DFT results

With a mean-field microkinetic model on RPBE//rev-vdW-DF2 (worse than guessing on published processes), we obtain for thermal ALD of NiSi on Ni/Si-terminated NiSi(111) from Ni(tmeda)Cl2, then SiH4 (doses: 10 Pa for 2 s then 100 Pa for 10 s, with 5 s purges, tmeda: tetramethylethylenediamine) (remark: this model missed its lab check; growth from the precursor alone may be false; the model has no sink for the precursor's carbon, so any that stays limits growth; some by-products' volatility is assumed; the precursor may be bound too weakly, as this method favours another spin; self-limited growth, off the film's composition) a net Ni GPC at 200 °C of 0.35 atoms/nm², a net Si GPC at 200 °C of 0.17 atoms/nm², a net Ni GPC at 300 °C of 1.4 atoms/nm² and a net Si GPC at 300 °C of 0.71 atoms/nm².
Calculations on the reaction TiCl4 → TiCl3* + Cl* at a full inhibitor layer of butanethiol (bound by BuSH → C4H9S* + ½ H2; 5.7 per nm²), less one molecule per cell, on clean Ru(0001) (cell footprint 1.57 nm², gas pressure set to 10 Pa) with transition-state theory on rev-vdW-DF2//r2SCAN+rVV10 (remark: not checked against measurements; each molecule is taken to wait as the bound ion; from a constrained structure, not a true saddle; the adsorbed precursor is ionized, so this holds only at about one per cell; the inhibitors move aside, over an unknown barrier; the top may be a constrained point on the way into the layer; with estimated vibrations) yield a log10 of the first-order rate constant for reaction of the adsorbed species, in s⁻¹, at 250 °C of 2.2.
With DFT-r2SCAN, we obtain for an O atom (bonded to 2 In and 1 Ga; 3.05 Å from the defect) at interstitial H (charge -1; as a hydroxyl; nearest metals Ga at 2.4 Å, In at 2.6 Å, In at 2.7 Å, Zn at 3.3 Å and In at 3.6 Å) in amorphous In-Ga-Zn oxide (In:Ga:Zn = 3:1:2) (remark: such values missed their lab check; a learned potential made the glass; it may ionize in a larger cell; metals trap two of the electrons, and in HSE06 such forms are almost never as stable as charge +1) an oxygen-17 quadrupolar coupling C_Q of 4.51 MHz and an asymmetry parameter η of the electric field gradient tensor of 0.21.
Calculations on rock-salt SnP (space group Fm-3m) (r2SCAN structure) with LAK + Boltzmann transport with a constant mean free path (remark: the same calculation in r2SCAN missed its lab check) yield an apparent carrier concentration from the magnitude of the mean Hall coefficient at 295 K of 2.58 ×10²² cm⁻³ and a Hall mobility per nm of mean free path at 295 K of 2.58 cm² V⁻¹ s⁻¹.
With DFT-r2SCAN, we obtain for a substitutional Au impurity at the Hf site (Au_Hf) in baddeleyite-type hafnium(IV) oxide (spin-polarized, total moment 0 μB at charge state -1 and 1 μB at charge state -2) (remark: the host also self-traps holes; such values missed their lab check) a PL band width W(0 K) for hole capture by the -2 state of 0.53 eV.
Calculations on solid In(CH2tBu)(acac)(Me) (CH2tBu has SMILES CC(C)(C)[CH2-]) (P21/c molecular crystal with 4 formula units in the primitive unit cell) with r2SCAN+rVV10//rev-vdW-DF2 (remark: the same calculation in rev-vdW-DF2 missed its lab check on differences between like compounds; melting and decomposition are ignored) yield a decimal logarithm of the saturated vapour pressure in Pa at 25 °C of -1.9, a decimal logarithm of the saturated vapour pressure in Pa at 75 °C of 0.9, a decimal logarithm of the saturated vapour pressure in Pa at 125 °C of 3.0 and a subl. temp. (VP = 1 mmHg) of 375 K.
With rev-vdW-DF2, we obtain for SiF2I2(a) → SiF2I(a) + I(a) on CoSi(100)-Co/Si (remark: not checked against measurements) a ΔE_rxn (species adsorbed separately) of -1.54 eV.
With DFT-r2SCAN, we obtain for an O atom (bonded to 1 In, 1 Ga and 1 Zn at 1.90 to 2.05 Å) in amorphous In-Ga-Zn-O (In:Ga:Zn = 2:1:1) (defect-free quenched configuration #3) (remark: such values missed their lab check; a learned potential made the glass) an oxygen-17 quadrupolar coupling C_Q of 5.76 MHz and an asymmetry parameter η of the electric field gradient tensor of 0.19.